{"compound": "LaYCo2Ga2", "space_group": "P-3m1, No. 164", "method": "DFT (r2SCAN)", "worst-axis ρ0λ [×10⁻¹⁶ Ω m²]": 23.3}
{"compound": "Co4IrS8", "space_group": "C2/m, No. 12", "method": "DFT (r2SCAN)", "worst-axis ρ0λ [×10⁻¹⁶ Ω m²]": 286}
{"compound": "La2Pd4CuZn3", "space_group": "P-4m2, No. 115", "method": "DFT (r2SCAN)", "worst-axis ρ0λ [×10⁻¹⁶ Ω m²]": 19.0}
{"compound": "Y2RuRhAl", "space_group": "Imm2", "method": "DFT (r2SCAN)", "worst-axis ρ0λ [×10⁻¹⁶ Ω m²]": 24.1}
{"compound": "Ti2GeN", "space_group": "R-3m", "method": "DFT (r2SCAN)", "worst-axis ρ0λ [×10⁻¹⁶ Ω m²]": 16.1}
{"compound": "NiPt2Te6", "space_group": "C2/m, No. 12", "method": "r2SCAN+rVV10", "worst-axis ρ0λ [×10⁻¹⁶ Ω m²]": 39.5}
{"compound": "Pd8InSe2", "space_group": "Cm", "method": "DFT (r2SCAN)", "worst-axis ρ0λ [×10⁻¹⁶ Ω m²]": 25.5}
{"compound": "PdAu3In", "space_group": "Cmcm, No. 63", "method": "DFT (r2SCAN)", "worst-axis ρ0λ [×10⁻¹⁶ Ω m²]": 17.0}
{"compound": "LaNi3Zn2", "space_group": "P6/mmm, No. 191", "method": "DFT (r2SCAN)", "worst-axis ρ0λ [×10⁻¹⁶ Ω m²]": 19.4}
{"compound": "Zr2Pd2AgAuIn2", "space_group": "P-4m2, No. 115", "method": "DFT (r2SCAN)", "worst-axis ρ0λ [×10⁻¹⁶ Ω m²]": 17.6}
{"compound": "La2PtAu", "space_group": "Amm2, No. 38", "method": "DFT (r2SCAN)", "worst-axis ρ0λ [×10⁻¹⁶ Ω m²]": 14.2}
{"compound": "CrV3O10", "space_group": "P-4m2", "method": "r2SCAN+U+rVV10", "worst-axis ρ0λ [×10⁻¹⁶ Ω m²]": 264, "transport spin polarization Pt [%]": 100}
{"compound": "Cu2TeSe", "space_group": "R3m", "method": "DFT (r2SCAN)", "worst-axis ρ0λ [×10⁻¹⁶ Ω m²]": 11.7}
{"compound": "Ce2Ni3CuSi4", "space_group": "P-4m2", "method": "DFT (r2SCAN)", "worst-axis ρ0λ [×10⁻¹⁶ Ω m²]": 33.1}
{"compound": "Ba3ScTi2O8", "space_group": "P-3m1", "method": "r2SCAN+U", "worst-axis ρ0λ [×10⁻¹⁶ Ω m²]": 168, "transport spin polarization Pt [%]": 100}
{"compound": "YBi2O4Se", "space_group": "P4/mmm, No. 123", "method": "DFT (r2SCAN)", "worst-axis ρ0λ [×10⁻¹⁶ Ω m²]": 805}